Relaxed structures from a DFT study of Ru on Si's site at the Lomer edge dislocation in Si (Fd-3m)

They can include metastable forms and reference structures, such as a clean host or a free molecule. Learned potentials proposed many of the starting structures, and made any amorphous part.

The defect in the dipole's cell (RuSi559), relaxed in r2SCAN:
560
Lattice="19.118 -19.3038 -1.9265 19.1181 19.3038 1.9234 0 0 15.3992" pbc="T T T"
Si 29.309 -4.524 -0.089
Si 19.197 -17.249 -0.001
Si 21.214 -15.866 -0.002
Si 17.388 -15.842 -0.002
Si 15.892 -11.68 -0.002
Si 19.627 -11.739 -0.002
Si 23.468 -11.733 -0.002
Si 12.126 -11.556 -0.002
Si 25.448 -10.369 -0.002
Si 10.194 -10.291 -0.001
Si 14.049 -10.293 -0.002
Si 17.782 -10.319 -0.002
Si 21.551 -10.345 -0.002
Si 8.273 -6.471 -0.001
Si 12.114 -6.471 -0.001
Si 15.825 -6.31 -0.001
Si 19.529 -6.194 -0.002
Si 23.395 -6.167 -0.001
Si 27.349 -6.029 -0.014
Si 31.273 -6.029 -0.015
Si 10.193 -5.237 -0.001
Si 6.489 -5.022 -0.001
Si 13.898 -5.022 -0.001
Si 17.578 -4.815 -0.001
Si 21.395 -4.806 -0.001
Si 25.289 -4.738 -0.003
Si 33.335 -4.738 -0.005
Si 9.002 -1.244 -0.001
Si 11.385 -1.244 -0.001
Si 5.41 -0.766 0
Si 14.977 -0.765 -0.001
Si 1.538 -0.71 0
Si 18.85 -0.71 -0.001
Si 22.724 -0.668 -0.001
Si 35.902 -0.667 -0.003
Si 26.664 -0.56 -0.017
Si 31.961 -0.56 -0.02
Si 18.847 -18.593 1.923
Si 17.578 -14.485 1.922
Si 21.394 -14.496 1.923
Si 19.53 -13.106 1.923
Si 23.395 -13.135 1.923
Si 15.824 -12.993 1.923
Si 10.194 -9.011 1.924
Si 14.049 -9.009 1.924
Si 17.782 -8.983 1.923
Si 21.55 -8.955 1.923
Si 25.45 -8.93 1.92
Si 29.312 -8.923 1.921
Si 8.262 -7.746 1.924
Si 12.125 -7.746 1.924
Si 15.893 -7.622 1.924
Si 19.627 -7.561 1.923
Si 23.469 -7.568 1.924
Si 27.379 -7.477 1.919
Si 10.193 -3.992 1.924
Si 6.583 -3.721 1.924
Si 13.805 -3.721 1.924
Si 17.389 -3.459 1.923
Si 21.216 -3.435 1.924
Si 25.167 -3.339 1.922
Si 33.457 -3.34 1.921
Si 29.311 -3.085 1.892
Si 8.505 -2.477 1.924
Si 11.882 -2.478 1.924
Si 4.985 -2.098 1.925
Si 15.401 -2.098 1.924
Si 19.198 -2.053 1.924
Si 23.059 -2.021 1.924
Si 35.565 -2.02 1.922
Si 27.058 -1.885 1.921
Si 31.565 -1.886 1.918
Si 7.938 1.895 1.924
Si 12.449 1.895 1.924
Si 3.937 2.022 1.925
Si 16.452 2.022 1.924
Si 20.31 2.055 1.924
Si 24.106 2.099 1.923
Si 34.519 2.099 1.92
Si 27.624 2.475 1.918
Si 31.001 2.475 1.919
Si 10.193 3.111 1.924
Si 6.043 3.343 1.924
Si 14.344 3.343 1.924
Si 18.292 3.438 1.924
Si 22.119 3.461 1.924
Si 25.703 3.722 1.923
Si 32.921 3.722 1.921
Si 29.313 3.99 1.92
Si 8.257 7.484 1.924
Si 12.13 7.484 1.925
Si 16.038 7.57 1.925
Si 19.879 7.564 1.924
Si 23.613 7.624 1.923
Si 27.38 7.747 1.922
Si 10.194 8.928 1.924
Si 14.057 8.935 1.925
Si 17.955 8.957 1.924
Si 21.724 8.985 1.923
Si 25.457 9.011 1.923
Si 23.68 12.994 1.923
Si 16.11 13.137 1.925
Si 19.976 13.109 1.924
Si 18.111 14.497 1.925
Si 21.927 14.488 1.924
Si 19.197 -17.249 3.848
Si 21.214 -15.866 3.848
Si 17.388 -15.841 3.847
Si 15.892 -11.68 3.848
Si 19.627 -11.74 3.848
Si 23.469 -11.73 3.847
Si 12.124 -11.557 3.849
Si 25.45 -10.365 3.847
Si 10.194 -10.291 3.849
Si 14.048 -10.294 3.848
Si 17.782 -10.319 3.848
Si 21.55 -10.345 3.848
Si 8.273 -6.472 3.849
Si 12.114 -6.472 3.849
Si 15.825 -6.31 3.849
Si 19.53 -6.194 3.848
Si 23.397 -6.165 3.848
Si 27.352 -6.029 3.844
Si 31.272 -6.029 3.844
Si 10.193 -5.237 3.849
Si 6.49 -5.022 3.849
Si 13.897 -5.023 3.849
Si 17.577 -4.815 3.848
Si 21.394 -4.806 3.848
Si 25.288 -4.736 3.847
Si 33.336 -4.737 3.846
Si 29.312 -4.566 3.832
Si 9.003 -1.244 3.849
Si 11.385 -1.244 3.849
Si 5.41 -0.765 3.85
Si 14.977 -0.764 3.848
Si 1.539 -0.709 3.85
Si 18.849 -0.709 3.849
Si 22.723 -0.666 3.848
Si 35.901 -0.666 3.846
Si 26.663 -0.54 3.847
Si 31.962 -0.541 3.845
Si 7.545 0.545 3.849
Si 12.842 0.545 3.849
Si 3.602 0.668 3.85
Si 16.784 0.669 3.849
Si 20.658 0.711 3.848
Si 24.53 0.768 3.849
Si 34.095 0.769 3.847
Si 28.121 1.248 3.846
Si 30.503 1.247 3.847
Si 10.194 4.572 3.849
Si 6.169 4.742 3.849
Si 14.218 4.741 3.849
Si 18.112 4.808 3.849
Si 21.929 4.818 3.849
Si 25.609 5.024 3.847
Si 33.015 5.024 3.846
Si 29.312 5.237 3.845
Si 8.232 6.036 3.849
Si 12.156 6.036 3.849
Si 16.11 6.168 3.85
Si 19.976 6.197 3.849
Si 23.681 6.311 3.848
Si 27.392 6.472 3.847
Si 31.232 6.473 3.846
Si 17.955 10.348 3.849
Si 21.723 10.321 3.848
Si 25.456 10.294 3.848
Si 14.056 10.373 3.847
Si 16.037 11.735 3.849
Si 19.878 11.742 3.849
Si 23.613 11.682 3.848
Si 12.128 11.827 3.845
Si 22.116 15.844 3.849
Si 18.289 15.869 3.849
Si 20.307 17.251 3.849
Si 18.847 -18.593 5.773
Si 17.577 -14.486 5.773
Si 21.394 -14.494 5.772
Si 19.529 -13.107 5.773
Si 23.396 -13.133 5.772
Si 15.824 -12.992 5.773
Si 10.194 -9.012 5.774
Si 14.049 -9.009 5.773
Si 17.782 -8.983 5.773
Si 21.551 -8.954 5.772
Si 25.451 -8.929 5.772
Si 29.312 -8.923 5.772
Si 8.262 -7.747 5.774
Si 12.125 -7.746 5.774
Si 15.892 -7.622 5.773
Si 19.626 -7.562 5.773
Si 23.469 -7.567 5.773
Si 27.378 -7.477 5.773
Si 10.193 -3.992 5.774
Si 6.583 -3.721 5.774
Si 13.805 -3.721 5.773
Si 17.388 -3.459 5.773
Si 21.216 -3.435 5.773
Si 25.164 -3.34 5.773
Si 33.461 -3.34 5.772
Si 29.312 -3.103 5.772
Si 8.505 -2.477 5.774
Si 11.882 -2.478 5.774
Si 4.985 -2.098 5.775
Si 15.401 -2.098 5.773
Si 19.198 -2.053 5.773
Si 23.057 -2.019 5.773
Si 35.567 -2.019 5.771
Si 27.056 -1.889 5.773
Si 31.568 -1.889 5.772
Si 7.938 1.896 5.774
Si 12.449 1.895 5.774
Si 3.937 2.022 5.774
Si 16.451 2.022 5.774
Si 20.309 2.055 5.773
Si 24.104 2.101 5.774
Si 34.52 2.102 5.771
Si 27.624 2.48 5.772
Si 31 2.479 5.773
Si 10.193 3.111 5.774
Si 6.043 3.343 5.774
Si 14.344 3.343 5.774
Si 18.291 3.437 5.774
Si 22.118 3.462 5.774
Si 25.702 3.724 5.773
Si 32.922 3.724 5.772
Si 29.312 3.995 5.772
Si 8.258 7.486 5.773
Si 12.13 7.486 5.774
Si 16.036 7.572 5.774
Si 19.879 7.564 5.773
Si 23.613 7.624 5.773
Si 27.381 7.746 5.772
Si 10.194 8.931 5.774
Si 14.056 8.938 5.774
Si 17.955 8.957 5.774
Si 21.724 8.985 5.773
Si 25.457 9.01 5.773
Si 23.68 12.994 5.773
Si 16.109 13.139 5.774
Si 19.975 13.109 5.774
Si 18.111 14.498 5.774
Si 21.927 14.488 5.774
Si 19.196 -17.248 7.697
Si 21.214 -15.866 7.696
Si 17.387 -15.842 7.698
Si 15.892 -11.68 7.699
Si 19.627 -11.739 7.697
Si 23.469 -11.731 7.698
Si 12.125 -11.556 7.699
Si 25.45 -10.366 7.698
Si 10.194 -10.291 7.699
Si 14.049 -10.293 7.698
Si 17.782 -10.319 7.698
Si 21.55 -10.345 7.697
Si 8.273 -6.472 7.699
Si 12.114 -6.471 7.698
Si 15.825 -6.31 7.698
Si 19.53 -6.194 7.697
Si 23.397 -6.165 7.697
Si 27.352 -6.029 7.701
Si 31.272 -6.029 7.701
Si 10.193 -5.238 7.699
Si 6.49 -5.023 7.699
Si 13.897 -5.023 7.698
Si 17.577 -4.816 7.697
Si 21.394 -4.806 7.697
Si 25.288 -4.736 7.699
Si 33.336 -4.737 7.698
Si 29.312 -4.566 7.713
Si 9.003 -1.244 7.698
Si 11.385 -1.244 7.699
Si 5.41 -0.765 7.699
Si 14.976 -0.764 7.698
Si 1.539 -0.709 7.699
Si 18.849 -0.709 7.698
Si 22.723 -0.666 7.699
Si 35.901 -0.666 7.696
Si 26.663 -0.541 7.7
Si 31.962 -0.54 7.698
Si 7.545 0.545 7.699
Si 12.842 0.545 7.699
Si 3.603 0.668 7.699
Si 16.784 0.668 7.698
Si 20.658 0.711 7.698
Si 24.53 0.768 7.698
Si 34.095 0.769 7.695
Si 28.121 1.248 7.697
Si 30.503 1.247 7.698
Si 10.194 4.573 7.699
Si 6.169 4.742 7.699
Si 14.218 4.742 7.699
Si 18.111 4.809 7.699
Si 21.928 4.818 7.699
Si 25.609 5.024 7.698
Si 33.015 5.024 7.697
Si 29.312 5.237 7.7
Si 8.232 6.038 7.699
Si 12.155 6.037 7.699
Si 16.109 6.169 7.699
Si 19.976 6.197 7.698
Si 23.681 6.311 7.698
Si 27.392 6.473 7.698
Si 31.232 6.473 7.698
Si 17.954 10.349 7.699
Si 21.724 10.321 7.698
Si 25.457 10.294 7.698
Si 14.055 10.374 7.699
Si 16.037 11.736 7.699
Si 19.878 11.742 7.698
Si 23.613 11.681 7.698
Si 12.128 11.827 7.699
Si 22.116 15.844 7.698
Si 18.29 15.869 7.698
Si 20.307 17.251 7.698
Si 18.847 -18.592 9.622
Si 17.578 -14.485 9.622
Si 21.393 -14.496 9.622
Si 19.53 -13.106 9.622
Si 23.395 -13.135 9.621
Si 15.823 -12.993 9.623
Si 10.194 -9.011 9.624
Si 14.049 -9.009 9.623
Si 17.782 -8.983 9.623
Si 21.551 -8.955 9.622
Si 25.45 -8.93 9.624
Si 29.312 -8.923 9.624
Si 8.262 -7.746 9.624
Si 12.125 -7.746 9.624
Si 15.893 -7.622 9.623
Si 19.627 -7.561 9.622
Si 23.469 -7.568 9.622
Si 27.378 -7.476 9.626
Si 10.193 -3.992 9.624
Si 6.583 -3.721 9.624
Si 13.805 -3.721 9.623
Si 17.388 -3.459 9.622
Si 21.216 -3.435 9.622
Si 25.167 -3.339 9.623
Si 33.458 -3.34 9.623
Si 8.505 -2.477 9.623
Si 11.882 -2.478 9.624
Si 4.985 -2.098 9.624
Si 15.401 -2.098 9.622
Si 19.198 -2.053 9.622
Si 23.059 -2.021 9.623
Si 35.565 -2.021 9.621
Si 27.059 -1.886 9.626
Si 31.567 -1.886 9.624
Si 7.938 1.896 9.623
Si 12.449 1.895 9.623
Si 3.936 2.022 9.624
Si 16.451 2.022 9.623
Si 20.309 2.055 9.623
Si 24.105 2.099 9.624
Si 34.518 2.099 9.622
Si 27.623 2.475 9.626
Si 31 2.475 9.626
Si 10.193 3.111 9.623
Si 6.043 3.343 9.623
Si 14.344 3.343 9.624
Si 18.292 3.438 9.623
Si 22.118 3.461 9.623
Si 25.703 3.722 9.623
Si 32.921 3.722 9.621
Si 29.312 3.99 9.625
Si 8.257 7.486 9.624
Si 12.13 7.486 9.624
Si 16.036 7.572 9.624
Si 19.879 7.564 9.623
Si 23.613 7.623 9.623
Si 27.38 7.747 9.623
Si 10.194 8.931 9.624
Si 14.055 8.938 9.624
Si 17.955 8.958 9.623
Si 21.724 8.985 9.623
Si 25.457 9.011 9.623
Si 23.68 12.994 9.622
Si 16.109 13.139 9.624
Si 19.975 13.11 9.623
Si 18.111 14.498 9.623
Si 21.927 14.488 9.623
Si 29.314 -3.085 9.653
Si 19.196 -17.249 11.547
Si 21.213 -15.866 11.547
Si 17.388 -15.841 11.547
Si 15.892 -11.68 11.548
Si 19.627 -11.739 11.547
Si 23.468 -11.733 11.546
Si 12.125 -11.556 11.548
Si 25.448 -10.369 11.546
Si 10.194 -10.291 11.549
Si 14.049 -10.293 11.548
Si 17.782 -10.319 11.548
Si 21.551 -10.345 11.547
Si 8.273 -6.471 11.549
Si 12.114 -6.471 11.548
Si 15.825 -6.31 11.548
Si 19.529 -6.195 11.547
Si 23.396 -6.166 11.546
Si 10.193 -5.237 11.549
Si 6.489 -5.022 11.549
Si 13.898 -5.022 11.548
Si 17.578 -4.815 11.547
Si 21.395 -4.807 11.546
Si 25.29 -4.738 11.549
Si 33.335 -4.739 11.548
Si 9.002 -1.244 11.548
Si 11.385 -1.244 11.549
Si 5.409 -0.766 11.549
Si 14.977 -0.765 11.547
Si 1.538 -0.71 11.549
Si 18.849 -0.71 11.547
Si 22.722 -0.668 11.548
Si 35.901 -0.667 11.545
Si 7.545 0.545 11.549
Si 12.842 0.545 11.548
Si 3.602 0.668 11.549
Si 16.785 0.669 11.548
Si 20.658 0.712 11.548
Si 34.094 0.765 11.548
Si 28.119 1.236 11.548
Si 30.504 1.236 11.548
Si 10.194 4.573 11.548
Si 6.169 4.741 11.548
Si 14.219 4.741 11.549
Si 18.113 4.808 11.548
Si 21.928 4.818 11.548
Si 25.609 5.022 11.548
Si 33.014 5.022 11.547
Si 29.312 5.238 11.548
Si 8.231 6.036 11.548
Si 12.156 6.036 11.548
Si 16.11 6.168 11.548
Si 19.976 6.197 11.548
Si 23.682 6.31 11.548
Si 27.392 6.472 11.548
Si 31.232 6.473 11.547
Si 17.955 10.348 11.548
Si 21.723 10.321 11.548
Si 25.456 10.295 11.548
Si 16.037 11.736 11.548
Si 19.878 11.742 11.548
Si 23.612 11.682 11.547
Si 22.116 15.844 11.548
Si 18.289 15.869 11.548
Si 20.307 17.251 11.547
Si 27.351 -6.028 11.56
Si 31.274 -6.029 11.559
Si 29.314 -4.522 11.635
Si 26.663 -0.56 11.565
Si 31.96 -0.559 11.562
Si 24.53 0.765 11.55
Si 14.056 10.374 11.551
Si 12.127 11.827 11.552
Si 18.848 -18.592 13.473
Si 17.578 -14.485 13.472
Si 21.393 -14.496 13.472
Si 19.53 -13.106 13.472
Si 23.395 -13.135 13.472
Si 15.824 -12.993 13.472
Si 10.194 -9.011 13.473
Si 14.049 -9.009 13.473
Si 17.782 -8.984 13.473
Si 21.551 -8.954 13.472
Si 25.447 -8.936 13.472
Si 29.312 -8.926 13.472
Si 8.261 -7.746 13.474
Si 12.126 -7.746 13.473
Si 15.893 -7.622 13.473
Si 19.627 -7.561 13.472
Si 23.47 -7.567 13.472
Si 27.373 -7.484 13.472
Si 10.194 -3.991 13.474
Si 6.581 -3.721 13.474
Si 13.806 -3.721 13.473
Si 17.39 -3.461 13.472
Si 21.216 -3.441 13.472
Si 25.163 -3.347 13.473
Si 33.462 -3.346 13.471
Ru 29.313 -3.091 13.472
Si 8.504 -2.477 13.473
Si 11.884 -2.477 13.474
Si 4.984 -2.098 13.474
Si 15.403 -2.097 13.473
Si 19.201 -2.052 13.473
Si 23.056 -2.018 13.473
Si 35.569 -2.018 13.471
Si 27.108 -1.944 13.475
Si 31.518 -1.942 13.468
Si 7.938 1.896 13.473
Si 12.45 1.895 13.473
Si 3.936 2.022 13.474
Si 16.452 2.021 13.473
Si 20.31 2.054 13.473
Si 24.104 2.098 13.473
Si 34.521 2.099 13.471
Si 27.626 2.474 13.471
Si 30.998 2.473 13.472
Si 10.193 3.111 13.473
Si 6.042 3.344 13.473
Si 14.345 3.343 13.474
Si 18.293 3.438 13.473
Si 22.118 3.463 13.473
Si 25.704 3.719 13.473
Si 32.92 3.719 13.471
Si 29.312 3.991 13.472
Si 8.257 7.484 13.473
Si 12.13 7.484 13.473
Si 16.038 7.57 13.473
Si 19.879 7.564 13.473
Si 23.613 7.623 13.472
Si 27.38 7.748 13.472
Si 10.194 8.928 13.474
Si 14.057 8.935 13.473
Si 17.955 8.958 13.473
Si 21.724 8.985 13.473
Si 25.456 9.011 13.473
Si 23.68 12.994 13.472
Si 16.111 13.137 13.473
Si 19.976 13.109 13.473
Si 18.111 14.498 13.472
Si 21.927 14.488 13.472
Si 7.545 0.545 15.399
Si 12.842 0.545 15.398
Si 3.602 0.668 15.399
Si 16.785 0.669 15.398
Si 20.659 0.712 15.398
Si 24.531 0.765 15.396
Si 34.095 0.766 15.393
Si 28.12 1.237 15.395
Si 30.505 1.236 15.396
Si 10.194 4.572 15.399
Si 6.169 4.741 15.398
Si 14.219 4.74 15.399
Si 18.113 4.808 15.398
Si 21.928 4.818 15.398
Si 25.609 5.022 15.396
Si 33.015 5.022 15.395
Si 29.312 5.238 15.396
Si 8.231 6.036 15.398
Si 12.156 6.036 15.398
Si 16.11 6.168 15.399
Si 19.976 6.197 15.398
Si 23.682 6.311 15.397
Si 27.392 6.472 15.397
Si 31.233 6.473 15.396
Si 17.955 10.348 15.399
Si 21.723 10.321 15.398
Si 25.456 10.294 15.397
Si 14.059 10.368 15.399
Si 16.036 11.736 15.399
Si 19.878 11.742 15.398
Si 23.612 11.682 15.397
Si 12.133 11.819 15.398
Si 22.115 15.842 15.398
Si 18.29 15.863 15.399
Si 20.305 17.251 15.398
